{"formula": "ordered YP0.25Sb0.75", "sg": "Cmmm, no. 65", "xc": "SCAN", "electronic DOS in a window of about ±0.2 eV centered on the Fermi energy [states/eV per atom]": 0.113}
{"formula": "MgZrCuAg", "sg": "F-43m, no. 216", "case": "using the MgZrAuAg cell parameters", "xc": "DFT (LDA)", "electronic DOS in a window of about ±0.2 eV centered on the Fermi energy [states/eV per atom]": 0.499, "average Fermi velocity [10⁵ m/s]": 4.542}
{"formula": "CdO", "sg": "Fm-3m", "case": "-1.2% biaxial strain in the (001) plane", "xc": "MS-B86bl", "electronic DOS in a window of about ±0.2 eV centered on the Fermi energy [states/eV per atom]": 0.166, "average Fermi velocity [10⁵ m/s]": 2.183, "strain energy per atom [meV atom⁻¹]": 2.565, "average in-plane normal stress (+ tensile, − compressive) [GPa]": -2.462}
{"formula": "Zn2Ga", "sg": "P-3m1", "xc": "DFT-PBEsol", "remark": "doubtful: the k-mesh, or the interpolation on it, may be too coarse", "electronic DOS in a window of about ±0.2 eV centered on the Fermi energy [states/eV per atom]": 0.256}
{"formula": "D03 Mg3Y", "sg": "Fm-3m, no. 225", "xc": "MS-B86bl", "remark": "doubtful: the k-mesh, or the interpolation on it, may be too coarse", "electronic DOS in a window of about ±0.2 eV centered on the Fermi energy [states/eV per atom]": 0.453, "average Fermi velocity [10⁵ m/s]": 6.594}
{"formula": "Mn2CoSn3", "sg": "Cmmm, no. 65", "xc": "DFT-r2SCAN", "electronic DOS in a window of about ±0.2 eV centered on the Fermi energy [states/eV per atom]": 0.568, "spin polarisation of the electronic states near the Fermi level [%]": -11.26, "maximum local spin moment [μB]": 3.542}
{"formula": "MoRu", "sg": "Pm-3m, no. 221", "case": "using the VRu cell parameters", "xc": "DFT (LDA)", "electronic DOS in a window of about ±0.2 eV centered on the Fermi energy [states/eV per atom]": 1.739, "average Fermi velocity [10⁵ m/s]": 3.922}
{"formula": "CuAl7", "sg": "Fm-3m", "case": "on the lattice of AgAl7", "xc": "r2SCAN+SOC", "remark": "doubtful", "electronic DOS in a window of about ±0.2 eV centered on the Fermi energy [states/eV per atom]": 0.300}